DFT results

[r2SCAN] Au3Zn8 [C2/m, No. 12]: permittivity at 633 nm (ε1) = -26, permittivity at 633 nm (ε2) = 25